First-principles data

1. C4H11NO2Te (space group Pmn2_1), at 1.5 GPa: HSE06+D3(BJ) calculated E_g (direct) 3.898 eV
2. C12H12N2Te2 (space group P-1), +3% uniaxial strain along [001], other dimensions held: EV93 calculated E_g (direct) 1.639 eV
3. B2AsBi (space group R3m), +2% uniaxial strain along [11-20], other dimensions held: DFT (LDA) (remark: doubtful: the gap is so narrow that the bands may be crossed or inverted) calculated E_g (direct) 0.139 eV
4. PbZrO3 (space group Amm2), +1.5% uniaxial strain along [001]: LDA+SOC calculated E_g (direct) 2.702 eV
5. GaAl3SbAs3 (space group P3m1), +2.4% biaxial strain in the (0001) plane: hybrid DFT (HSE06) calculated E_g (direct) 0.529 eV, E(ε) − E(0) 12.97 meV/atom, average of the two in-plane principal stresses (tension taken as positive) 3.425 GPa
6. C20H8F2Mn2O8S2 (space group P-1): DD-RSH-CAM+SOC calculated E_g (direct) 5.030 eV
7. Ga2TeSe2 (space group P1), -2.4% biaxial strain in the (001) plane: mBEEF calculated E_g (direct) 1.635 eV
8. Ru2As3P (space group Pm), +2.4% biaxial strain in the (001) plane: hybrid DFT (HSE06) calculated E_g (direct) 1.368 eV, E(ε) − E(0) 22.87 meV/atom, average of the two in-plane principal stresses (tension taken as positive) 9.359 GPa